Relaxed structures from a DFT study of Ta on Si's site at the C core of the 30° Shockley partial in SiC (F-43m)

They can include metastable forms and reference structures, such as a clean host or a free molecule. Learned potentials proposed many of the starting structures, and made any amorphous part.

The defect in the dipole's cell (C288Si287Ta, net moment 1 μB), relaxed in r2SCAN:
576
Lattice="16.4965 -15.1155 0.7512 15.6266 15.1155 -0.6638 0 0 12.3218" pbc="T T T"
C 9.607 7.243 -0.282
C 13.222 4.714 -0.151
Si 20.339 5.344 -0.167
C 20.321 7.223 -0.17
Si 11.405 7.861 -0.196
Si 22.091 7.853 -0.224
C 11.424 9.753 -0.172
C 18.571 4.713 -0.126
Si 15.004 5.338 -0.127
C 14.986 7.225 -0.136
Si 16.766 7.849 -0.129
C 16.771 9.736 -0.103
Si 13.22 10.372 -0.109
Si 18.547 10.359 -0.119
C 18.569 12.247 -0.065
Si 11.708 0.304 0.031
C 13.269 12.263 -0.037
Si 15.067 12.897 -0.016
C 13.504 -2.84 0.17
Si 9.998 -2.3 0.231
Si 20.632 -2.185 0.176
C 22.519 -5.325 0.312
C 24.322 -2.756 0.33
Si 8.253 -4.83 0.373
Si 24.313 -4.674 0.382
C 8.273 -3.002 0.373
C 6.462 -5.396 0.461
Si 4.704 -2.238 0.557
Si 26.149 -2.172 0.651
C 4.728 -0.331 0.659
Si 3.036 0.323 0.745
C 31.684 -0.322 0.846
Si 29.928 0.317 0.898
C 3.233 2.213 0.913
C 26.305 -0.284 0.955
Si 5.047 2.834 0.967
Si 26.524 2.892 1.138
C 5.095 4.722 1.052
C 8.736 2.311 1.244
C 26.546 4.763 1.172
Si 6.896 5.343 1.172
Si 8.707 7.883 1.234
C 7.272 -0.576 1.276
C 24.752 2.347 1.257
C 10.527 4.728 1.315
Si 22.994 5.383 1.289
C 22.983 7.252 1.299
Si 10.581 2.849 1.361
Si 21.271 2.843 1.4
C 15.9 4.709 1.422
C 21.234 4.727 1.365
Si 12.321 5.346 1.372
Si 17.676 5.335 1.414
C 12.305 7.233 1.359
C 17.655 7.22 1.407
Si 19.429 7.842 1.381
Si 14.094 7.853 1.402
C 14.106 9.743 1.431
C 19.425 9.723 1.404
Si 15.892 10.368 1.448
C 23.088 -0.308 1.489
Si 19.601 0.319 1.548
C 14.177 2.193 1.465
C 19.515 2.204 1.462
Si 15.953 2.823 1.468
C 15.934 12.259 1.512
Si 17.718 12.893 1.502
C 12.527 -0.331 1.621
C 17.846 -0.319 1.581
Ta 9.002 0.31 1.59
Si 14.29 0.306 1.582
Si 24.728 0.528 1.592
C 14.402 -12.904 1.695
Si 16.184 -12.272 1.673
C 16.232 -10.383 1.733
Si 18.017 -9.752 1.742
Si 16.223 -4.721 1.74
C 16.175 -2.836 1.689
Si 12.619 -2.22 1.711
Si 17.945 -2.204 1.683
Si 12.692 -9.74 1.783
C 12.693 -7.861 1.802
C 18.033 -7.863 1.765
Si 14.468 -7.234 1.769
Si 19.819 -7.234 1.798
C 14.449 -5.351 1.757
C 19.812 -5.344 1.779
Si 10.894 -4.75 1.825
Si 21.598 -4.707 1.825
C 10.86 -2.863 1.793
C 21.557 -2.82 1.761
Si 23.334 -2.156 1.783
C 23.412 -7.871 1.911
Si 9.137 -7.256 1.902
C 9.126 -5.386 1.917
Si 7.346 -2.364 1.869
C 25.22 -5.324 1.959
Si 5.568 -4.782 2.018
Si 27.026 -4.723 2.108
C 5.576 -2.911 2.052
Si 5.738 0.281 2.142
C 27.067 -2.831 2.187
Si 28.884 -2.216 2.263
C 2.188 -0.326 2.281
Si 0.439 0.315 2.33
C 29.031 -0.322 2.417
Si 27.297 0.323 2.505
C 5.974 2.158 2.502
C 27.379 2.224 2.648
Si 25.661 5.381 2.735
Si 7.784 2.793 2.77
Si 23.89 2.946 2.826
C 7.802 4.694 2.758
C 23.877 4.798 2.818
Si 9.604 5.335 2.833
C 9.606 7.237 2.801
C 22.163 2.225 2.94
C 13.215 4.706 2.93
Si 20.341 5.345 2.913
C 14.985 7.222 2.945
C 20.322 7.226 2.91
Si 11.403 7.86 2.887
Si 22.093 7.858 2.857
C 11.42 9.754 2.91
Si 22.222 0.333 3.039
C 11.466 2.177 2.953
C 16.854 2.196 3.019
Si 13.263 2.819 2.982
Si 18.617 2.83 2.996
C 18.572 4.713 2.953
Si 15 5.334 2.954
Si 16.767 7.848 2.952
C 16.775 9.738 2.978
Si 13.216 10.372 2.973
Si 18.554 10.361 2.962
C 13.26 12.264 3.047
C 18.596 12.255 3.014
C 15.193 -0.324 3.127
C 20.486 -0.309 3.116
Si 16.947 0.311 3.107
Si 15.056 12.896 3.067
C 17.059 -12.905 3.203
Si 18.851 -12.271 3.214
C 18.855 -2.832 3.247
Si 15.275 -2.208 3.218
Si 11.614 0.292 3.153
Si 13.529 -12.267 3.255
C 13.568 -10.379 3.307
C 18.904 -10.383 3.283
Si 20.698 -9.756 3.336
Si 15.347 -9.75 3.283
C 15.356 -7.863 3.305
Si 17.136 -7.233 3.302
C 17.122 -5.348 3.289
Si 13.556 -4.729 3.299
Si 18.902 -4.717 3.302
C 13.514 -2.846 3.251
Si 20.628 -2.192 3.262
C 9.847 -0.415 3.34
C 10.033 -7.87 3.416
C 20.72 -7.861 3.352
Si 11.805 -7.243 3.355
Si 22.513 -7.228 3.425
C 11.789 -5.367 3.35
C 22.521 -5.323 3.393
C 24.331 -2.746 3.407
Si 9.962 -2.27 3.353
C 6.454 -5.383 3.542
Si 8.218 -4.757 3.467
Si 24.316 -4.671 3.462
C 8.182 -2.838 3.472
Si 4.759 -2.254 3.638
Si 26.179 -2.184 3.729
C 4.935 -0.355 3.73
Si 3.133 0.304 3.816
C 31.655 -0.324 3.933
C 26.421 -0.317 4.047
Si 29.906 0.317 3.989
Si 24.774 0.526 3.956
C 3.256 2.198 3.989
Si 5.062 2.817 4.052
C 5.1 4.713 4.127
Si 26.538 2.9 4.224
C 24.782 2.341 4.343
C 26.552 4.768 4.254
Si 6.898 5.336 4.263
Si 8.707 7.88 4.315
C 8.745 2.114 4.391
C 10.512 4.692 4.4
C 21.233 4.728 4.446
Si 22.992 5.386 4.376
C 12.299 7.222 4.439
C 22.982 7.253 4.381
C 14.178 2.191 4.542
C 19.511 2.205 4.542
Si 10.55 2.796 4.463
Si 15.953 2.822 4.547
Si 21.267 2.845 4.483
C 15.901 4.709 4.502
Si 12.309 5.328 4.455
Si 17.676 5.335 4.494
C 17.656 7.22 4.487
Si 14.09 7.848 4.482
Si 19.43 7.844 4.462
C 14.105 9.739 4.51
C 19.427 9.725 4.487
Si 15.891 10.366 4.527
C 23.197 -0.272 4.594
Si 14.297 0.305 4.648
Si 19.59 0.319 4.638
C 15.934 12.257 4.586
Si 17.719 12.892 4.575
C 12.548 -0.337 4.68
C 17.838 -0.319 4.665
C 14.395 -12.904 4.776
Si 16.178 -12.27 4.755
C 16.229 -10.381 4.814
Si 18.014 -9.749 4.823
C 18.032 -7.861 4.846
C 14.449 -5.35 4.841
Si 16.223 -4.721 4.822
C 16.174 -2.836 4.772
C 21.574 -2.806 4.84
Si 12.621 -2.226 4.785
Si 17.942 -2.204 4.765
Si 12.695 -9.738 4.865
C 12.695 -7.859 4.886
Si 14.468 -7.234 4.851
Si 19.82 -7.231 4.879
C 19.815 -5.34 4.859
Si 10.898 -4.759 4.9
Si 21.604 -4.7 4.906
C 10.87 -2.887 4.864
Si 23.363 -2.139 4.87
Si 8.939 0.248 4.871
C 23.412 -7.875 4.992
Si 9.137 -7.259 4.966
C 9.129 -5.393 4.967
C 25.218 -5.325 5.04
Si 5.572 -4.775 5.109
Si 7.337 -2.305 5.119
Si 27.023 -4.725 5.195
C 5.576 -2.905 5.16
C 27.061 -2.833 5.281
C 2.198 -0.326 5.329
Si 28.877 -2.21 5.352
Si 0.446 0.315 5.387
Si 5.719 0.291 5.378
C 29.006 -0.316 5.52
Si 27.25 0.336 5.605
C 5.952 2.178 5.6
C 7.339 -0.493 5.695
C 27.379 2.228 5.734
C 7.804 4.675 5.833
Si 25.657 5.383 5.816
Si 7.79 2.763 5.855
Si 23.895 2.904 5.895
C 23.881 4.776 5.893
Si 9.601 5.327 5.912
C 9.606 7.232 5.88
Si 22.092 7.856 5.938
C 11.496 2.182 6.035
C 22.16 2.226 6.015
C 13.22 4.71 6.011
C 18.571 4.713 6.034
Si 15.002 5.336 6.034
Si 20.339 5.344 5.994
C 14.985 7.223 6.026
C 20.321 7.224 5.991
Si 16.765 7.848 6.032
Si 11.403 7.855 5.967
C 11.423 9.749 5.989
Si 18.547 10.359 6.042
Si 22.257 0.344 6.101
C 16.852 2.197 6.101
Si 13.271 2.825 6.062
Si 18.616 2.83 6.078
C 16.771 9.735 6.058
Si 13.219 10.37 6.053
C 18.569 12.246 6.096
C 13.268 12.261 6.125
Si 15.066 12.896 6.146
C 15.181 -0.322 6.212
C 20.503 -0.302 6.179
Si 11.674 0.297 6.21
Si 16.94 0.311 6.19
C 17.061 -12.906 6.278
Si 13.528 -12.268 6.339
Si 18.855 -12.273 6.29
C 13.508 -2.842 6.335
C 18.859 -2.83 6.325
Si 15.271 -2.207 6.3
Si 20.632 -2.185 6.337
C 9.983 -0.371 6.307
C 13.569 -10.38 6.388
C 18.905 -10.384 6.358
Si 15.346 -9.75 6.365
Si 20.699 -9.761 6.412
C 15.357 -7.864 6.386
C 20.72 -7.865 6.431
Si 11.802 -7.24 6.439
Si 17.136 -7.233 6.383
C 11.784 -5.363 6.436
C 17.124 -5.347 6.369
Si 13.552 -4.726 6.382
Si 18.903 -4.715 6.382
Si 9.995 -2.263 6.407
C 10.025 -7.858 6.498
Si 22.512 -7.232 6.505
C 22.518 -5.327 6.474
Si 8.255 -4.821 6.538
Si 24.313 -4.676 6.544
C 8.276 -2.999 6.535
C 24.322 -2.757 6.492
C 6.464 -5.394 6.622
Si 4.704 -2.236 6.718
Si 26.149 -2.172 6.812
C 4.734 -0.338 6.826
Si 3.046 0.319 6.909
C 31.683 -0.323 7.008
C 26.304 -0.285 7.116
Si 29.928 0.316 7.06
C 3.235 2.211 7.075
Si 5.053 2.826 7.132
C 5.096 4.718 7.213
Si 26.524 2.892 7.3
C 26.546 4.763 7.333
Si 6.901 5.327 7.337
C 7.368 -0.502 7.433
C 24.752 2.347 7.418
Si 22.995 5.386 7.45
Si 8.707 7.878 7.394
C 8.782 2.147 7.461
Si 10.566 2.812 7.534
C 10.522 4.704 7.479
C 21.235 4.728 7.526
Si 12.313 5.335 7.534
C 12.302 7.226 7.52
C 22.984 7.254 7.461
Si 19.432 7.848 7.542
C 23.088 -0.308 7.65
C 14.179 2.194 7.626
C 19.515 2.205 7.623
Si 15.952 2.824 7.629
Si 21.271 2.844 7.561
C 15.902 4.71 7.583
Si 17.677 5.337 7.575
C 17.657 7.223 7.567
Si 14.092 7.851 7.563
C 14.106 9.741 7.592
C 19.431 9.73 7.564
Si 15.892 10.367 7.609
C 17.849 -0.318 7.741
Si 9.002 0.271 7.737
Si 14.288 0.308 7.743
Si 19.603 0.32 7.709
C 15.935 12.259 7.673
Si 17.72 12.893 7.663
Si 16.183 -12.272 7.835
Si 17.946 -2.203 7.844
C 12.533 -0.328 7.783
Si 24.728 0.528 7.753
C 14.402 -12.904 7.856
C 16.231 -10.383 7.894
Si 18.015 -9.752 7.903
Si 12.693 -9.742 7.944
C 18.032 -7.863 7.926
Si 14.469 -7.235 7.931
C 14.451 -5.351 7.919
C 19.811 -5.344 7.939
Si 16.225 -4.721 7.901
C 16.177 -2.836 7.851
C 21.556 -2.819 7.921
Si 12.619 -2.214 7.873
Si 23.334 -2.156 7.943
C 12.695 -7.863 7.964
Si 19.818 -7.233 7.958
Si 10.894 -4.742 7.986
Si 21.597 -4.706 7.985
C 10.862 -2.859 7.954
Si 7.36 -2.305 8.013
C 23.413 -7.88 8.07
Si 9.138 -7.252 8.064
C 9.128 -5.382 8.079
C 25.219 -5.327 8.12
Si 5.576 -4.766 8.176
C 5.591 -2.892 8.208
Si 27.025 -4.725 8.269
C 27.066 -2.832 8.347
Si 5.796 0.277 8.279
Si 28.883 -2.216 8.424
C 2.191 -0.326 8.443
Si 0.441 0.315 8.491
C 29.03 -0.323 8.578
Si 27.297 0.323 8.666
C 5.984 2.159 8.661
C 27.379 2.224 8.809
Si 7.808 2.759 8.918
C 7.808 4.675 8.911
Si 25.662 5.382 8.896
Si 23.89 2.946 8.987
C 23.877 4.799 8.978
Si 9.603 5.329 8.989
C 9.606 7.234 8.961
Si 11.402 7.858 9.047
Si 22.095 7.865 9.017
C 11.482 2.186 9.118
C 22.164 2.225 9.101
Si 13.267 2.822 9.144
C 13.218 4.709 9.092
C 18.574 4.716 9.114
Si 15.002 5.337 9.115
Si 20.342 5.348 9.074
C 14.987 7.224 9.106
C 20.324 7.23 9.071
Si 16.769 7.851 9.112
C 16.779 9.74 9.138
C 11.42 9.753 9.07
Si 13.216 10.372 9.134
Si 18.559 10.366 9.121
Si 22.223 0.333 9.2
C 16.857 2.198 9.18
Si 18.619 2.831 9.157
C 13.26 12.264 9.208
C 18.603 12.259 9.175
Si 15.057 12.896 9.227
C 15.199 -0.322 9.285
C 20.487 -0.308 9.277
Si 11.594 0.306 9.29
Si 16.95 0.312 9.267
C 17.059 -12.905 9.364
Si 13.529 -12.268 9.416
Si 18.852 -12.272 9.373
C 18.903 -10.382 9.443
Si 15.347 -9.75 9.444
C 17.123 -5.348 9.45
C 13.517 -2.844 9.41
C 18.856 -2.831 9.408
Si 15.278 -2.207 9.378
Si 20.629 -2.191 9.423
C 9.795 -0.342 9.368
C 13.569 -10.379 9.468
Si 20.696 -9.754 9.492
C 15.357 -7.864 9.466
C 20.72 -7.86 9.51
Si 11.806 -7.242 9.516
Si 17.136 -7.233 9.463
C 11.792 -5.366 9.508
Si 13.558 -4.727 9.459
Si 18.902 -4.716 9.463
Si 9.951 -2.223 9.481
C 10.034 -7.869 9.576
Si 22.512 -7.226 9.581
C 22.52 -5.321 9.551
Si 8.22 -4.74 9.622
Si 24.316 -4.671 9.621
C 8.184 -2.817 9.625
C 24.331 -2.746 9.567
C 6.457 -5.373 9.702
Si 4.769 -2.242 9.792
Si 26.179 -2.184 9.89
C 4.952 -0.346 9.883
Si 3.144 0.306 9.971
C 31.655 -0.323 10.093
Si 29.906 0.317 10.15
Si 24.774 0.527 10.117
C 3.258 2.201 10.148
C 26.421 -0.317 10.208
Si 5.065 2.823 10.198
C 5.1 4.719 10.283
Si 26.538 2.9 10.385
C 26.552 4.769 10.415
Si 6.897 5.348 10.402
C 24.782 2.341 10.504
Si 22.992 5.388 10.536
C 22.983 7.255 10.54
Si 8.706 7.885 10.471
C 8.742 2.142 10.558
Si 10.553 2.805 10.616
Si 21.267 2.845 10.644
C 10.514 4.699 10.561
C 21.233 4.729 10.606
Si 12.312 5.333 10.614
C 12.301 7.225 10.6
C 17.658 7.223 10.648
Si 19.432 7.847 10.623
Si 14.092 7.85 10.643
C 19.43 9.73 10.648
C 14.184 2.195 10.704
C 19.511 2.206 10.703
Si 15.956 2.825 10.707
C 15.903 4.711 10.663
Si 17.678 5.338 10.654
C 14.106 9.741 10.67
Si 15.893 10.367 10.687
C 15.936 12.259 10.747
Si 17.722 12.894 10.733
C 12.549 -0.33 10.819
C 17.839 -0.318 10.826
C 23.197 -0.271 10.755
Si 14.3 0.309 10.799
Si 19.59 0.32 10.799
C 14.395 -12.904 10.937
Si 16.179 -12.27 10.915
C 16.175 -2.836 10.933
Si 12.622 -2.219 10.937
Si 17.943 -2.203 10.926
Si 8.932 0.279 10.94
C 16.23 -10.381 10.975
Si 12.696 -9.737 11.026
Si 18.015 -9.749 10.983
C 12.695 -7.859 11.046
C 18.033 -7.86 11.006
Si 14.469 -7.233 11.012
Si 19.82 -7.23 11.038
C 14.45 -5.35 11.001
C 19.816 -5.339 11.02
Si 10.897 -4.753 11.048
Si 16.224 -4.72 10.983
C 10.866 -2.872 10.999
C 21.574 -2.806 11.001
Si 23.363 -2.138 11.031
C 23.411 -7.867 11.143
Si 9.138 -7.256 11.124
C 9.128 -5.387 11.123
Si 21.604 -4.699 11.065
C 25.218 -5.322 11.2
Si 5.575 -4.77 11.269
C 5.583 -2.894 11.323
Si 7.345 -2.302 11.271
Si 27.024 -4.723 11.355
C 27.061 -2.832 11.441
Si 28.877 -2.209 11.512
C 2.2 -0.323 11.485
Si 0.447 0.315 11.546
Si 5.715 0.309 11.532
C 29.007 -0.315 11.681
C 7.35 -0.474 11.845
Si 27.25 0.336 11.766
C 5.949 2.195 11.757
C 27.379 2.229 11.895
Si 7.77 2.832 11.978
C 7.792 4.72 11.974
Si 25.657 5.384 11.976
Si 23.895 2.905 12.056
C 23.881 4.777 12.053
Si 9.599 5.344 12.064
C 11.498 2.187 12.193
C 22.16 2.226 12.176
Si 13.278 2.83 12.22
Si 18.616 2.829 12.239
C 10.023 -0.405 12.342
C 20.503 -0.303 12.34
Si 16.939 0.311 12.35
Si 22.257 0.344 12.263
C 16.853 2.196 12.262
C 17.062 -12.905 12.438
Si 18.855 -12.271 12.447
C 15.178 -0.321 12.37
Si 13.528 -12.268 12.5
C 13.569 -10.379 12.549
C 18.906 -10.382 12.518
Si 15.347 -9.75 12.525
C 15.358 -7.864 12.547
Si 17.137 -7.233 12.544
C 17.124 -5.347 12.53
Si 13.551 -4.725 12.54
Si 18.904 -4.715 12.543
C 18.859 -2.83 12.487
Si 15.27 -2.206 12.459
Si 20.699 -9.758 12.569
C 20.721 -7.863 12.591
Si 11.801 -7.238 12.597
C 11.78 -5.358 12.59
C 10.025 -7.857 12.657
Si 22.512 -7.229 12.662
